Simulation summary

Calculations on cubic TiSiO₄ (F4̄3m, no. 216) with DD-r2SCANH yield a theoretical band gap of 8.68 eV.
With QSGW, we obtain for orthorhombic ordered Hg₀.₇₅Cd₀.₂₅Se (Pmn2₁, no. 31) a least direct gap by QSGW of 0.51 eV.
Calculations on Hf36C30N (C2/m) (no spin) with DFT (r2SCAN) yield a density of 12.57 g/cm³, a cohesive energy of 7.98 eV/atom and a states at Fermi level of 0.204 per eV per atom.
Calculations on monoclinic NbSmSr₂O₆ (P2₁/c, no. 14) with hybrid DFT (HSE06) yield a formation energy of -3.14 eV per atom.
Calculations on tetragonal InCuSiS₄ (I4̄, no. 82) with DFT (r2SCAN) yield a theoretical least direct gap of 1.89 eV.
Calculations on hexagonal Ti₅AuN₄ (P6₃/mmc, no. 194) with DFT (r2SCAN) yield a bulk modulus of 239 GPa.
With hybrid DFT (HSE06), we obtain for orthorhombic IrCa₂O₅ (Pnma, no. 62) a theoretical band gap of 1.85 eV.
Calculations on monoclinic GaFe₆ (C2/m, no. 12) with r2SCAN, with faces that a learned potential relaxed and DFT didn't yield a formation energy of a 5 nm particle, from slabs that a learned potential relaxed and DFT didn't of 0.160 eV per atom.
With DFT (r2SCAN), we obtain for orthorhombic Cr₃Mo₁₃ (Amm2, no. 38) an elongation of the equilibrium shape of 1.04, a flatness of the equilibrium shape of 1, a mean surface energy of the equilibrium shape of 2.97 J/m², a formation energy of a 5 nm particle of 0.435 eV per atom and a sphericity of the equilibrium shape of 0.97.
With DFT (r2SCAN), we obtain for tetragonal BeCu₃Se₄ (I4̄2m, no. 121) a volume of 19.4 Å³ per atom.
With r2SCAN+rVV10, we obtain for monoclinic Ni₂TaTe₃ (P2₁/m, no. 11) a formation energy of -0.37 eV per atom.
With DFT-PBEsol, we obtain for a (1 1 1) slab of pyrochlore Ir₂La₂O₇ a surface energy of 1.13 J/m².
With RPA on RPBE's orbitals, for r2SCAN's lowest face, we obtain for tetragonal AlRuSc (I4mm, no. 107) a surface energy by the RPA of 1.58 J/m².
With r2SCAN+rVV10, we obtain for tetragonal PdLaSb₂ (P4/nmm, no. 129) a theoretical band gap of 0.00 eV.
With DFT (r2SCAN), we obtain for a (3 3 1) slab of cubic CdRh₂Sc (Fm3̄m, no. 225) a work function of 4.07 eV.
With DFT (r2SCAN), we obtain for interstitial F in Mg6In2N (P4/mmm) a binding energy of one added F atom of 4.32 eV, a volume that one added F atom takes up of 9.1 Å³ and a change of the cell's net moment with one F atom added of 0.00 μB.
With DD-r2SCANH with spin-orbit coupling, we obtain for CdC2O2N2H6I2 (P-1) a theoretical band gap of 5.37 eV.
With DD-r2SCANH with spin-orbit coupling, we obtain for Mg3In2Se6 (R-3m) a theoretical band gap of 1.90 eV.
Calculations on Cr5O12 (Pbcn) with r2SCAN+U yield a bulk modulus of 68 GPa.
Calculations on a (112̄0) slab of rhombohedral Fe₈MnTa₃ (R3m, no. 160) with DFT (r2SCAN) yield a surface energy of 2.82 J/m².
With DFT (r2SCAN), we obtain for a (1 5 1) slab of orthorhombic Be₃Mo₂B₂ (Cmmm, no. 65) a work function of 4.26 eV.
Calculations on Zn12HfTi23O60 (Cm) with DFT (r2SCAN) yield a density of 3.93 g/cm³, an energy above competing phases of 126 meV/atom and a cohesive energy of 5.95 eV/atom.
With DFT (r2SCAN), we obtain for the (11-20) surface of Sr3MgTiO6 (R-3c) a surface energy of 1.11 J/m².
Calculations on Mg (Fm-3m) (no spin) with DFT (r2SCAN) yield a formation energy of 0.02 eV per atom.